Simulation summary

[r2SCAN+rVV10] Rb2TcI2Br4 [C2/m]: electron effective mass along b = 2.7 m_0, electron effective mass me* along the c direction = 2.8 m_0, electron effective mass perpendicular to the bc plane = 13 m_0
[r2SCAN] Ca3Al2TiO8 [P21]: electron effective mass along b = 1.3 m_0, me* along a = 1.5 m_0
[r2SCAN+rVV10] C4H11BBrF4N [P21/m]: electron effective mass at 3° from the a axis = 2.1 m_0, electron effective mass along b = 4.0 m_0, effective electron mass at 3° to the ab-plane normal = 17 m_0
[r2SCAN+rVV10] InGaCl4 [Pnma]: electron effective mass along b = 0.66 m_0, electron effective mass me* along the c direction = 2.2 m_0, me* along a = 3.8 m_0
[r2SCAN+rVV10] C20H14N2 [P-1]: effective electron mass at 14° to the [110] direction = 2.8 m_0, effective electron mass at 16° to the [10−1] direction = 12 m_0, effective electron mass at 20° to the [1−11] direction = 22 m_0
[r2SCAN] CsAcF4 [P4/mmm]: electron effective mass in the ab plane = 0.51 m_0, electron effective mass me* along the c direction = 0.66 m_0
[r2SCAN+rVV10] Sr5Se7 [P-1]: effective electron mass at 20° to the [1−11] direction = 0.73 m_0, electron effective mass at 23° from the b axis = 3.0 m_0, conduction-band effective mass 31° off the bc-plane normal = 5.1 m_0
[r2SCAN+U] BiFe(SeO3)3 [P212121]: electron effective mass me* along the c direction = 43 m_0
[r2SCAN+U] NaV(HPO4)2 [C2/c]: electron effective mass at 19° from the a axis = 49 m_0
[r2SCAN+U] CaMg14FeO16 [Pmmm]: electron effective mass me* along the c direction = 0.37 m_0, me* along a = 0.37 m_0, electron effective mass along b = 0.39 m_0
[r2SCAN+rVV10] K2PdP2S6 [Pnma]: me* along a = 2.7 m_0, electron effective mass along b = 3.0 m_0, electron effective mass me* along the c direction = 6.9 m_0
[r2SCAN] ZnGeO3 [Amm2]: me* along a = 0.29 m_0, electron effective mass along b = 0.37 m_0, electron effective mass me* along the c direction = 0.38 m_0
[r2SCAN] Sr4(BO3)2(O2) [P-1]: electron effective mass at 7° from the a axis = 0.51 m_0, effective electron mass at 3° to the [01−1] direction = 0.71 m_0, effective electron mass at 16° to the [011] direction = 2.0 m_0
[r2SCAN+rVV10] KPaTe2Cl [P21/m]: electron effective mass along b = 7.1 m_0, electron effective mass along a direction 5° from [001] = 25 m_0
[r2SCAN+U+rVV10] C5H6N2NiO6 [P-1]: effective electron mass at 4° to the [11−1] direction = 1.9 m_0, effective electron mass at 4° to the [111] direction = 3.0 m_0, effective electron mass at 7° to the [1−10] direction = 48 m_0
[r2SCAN] Ca2H3Cl [P-3m1]: electron effective mass in the ab plane = 0.70 m_0, electron effective mass me* along the c direction = 0.54 m_0
[r2SCAN] GaCmO3 [Pnma]: me* along a = 0.36 m_0, electron effective mass along b = 0.42 m_0, electron effective mass me* along the c direction = 0.44 m_0
[r2SCAN+rVV10] Na2ThSnTe4 [P2/m]: electron effective mass along b = 0.50 m_0, effective electron mass m*e (∥ [101]) = 0.59 m_0, effective electron mass m*e (∥ [10−1]) = 8.7 m_0
[r2SCAN] Bi4V2O11 [Cm]: effective electron mass at 33° to the ab-plane normal = 1.9 m_0, electron effective mass at 33° from the a axis = 3.1 m_0, electron effective mass along b = 4.9 m_0
[r2SCAN] Zr2FePtBi2 [I-42d]: electron effective mass in the ab plane = 0.44 m_0, electron effective mass me* along the c direction = 0.42 m_0
[r2SCAN+U] K2Cr2SnO6 [C2/m]: electron effective mass at 17° from the a axis = 1.8 m_0, electron effective mass along b = 2.3 m_0, effective electron mass at 17° to the ab-plane normal = 4.8 m_0
[r2SCAN] AcAl3(BO3)4 [R32]: electron effective mass in the ab plane = 1.9 m_0, electron effective mass me* along the c direction = 0.85 m_0
[r2SCAN] Li2RuTeO6 [Pnn2]: electron effective mass along b = 2.5 m_0, electron effective mass me* along the c direction = 4.7 m_0, me* along a = 12 m_0
[r2SCAN+rVV10] PbO [I4/m]: electron effective mass in the ab plane = 0.40 m_0, electron effective mass me* along the c direction = 0.38 m_0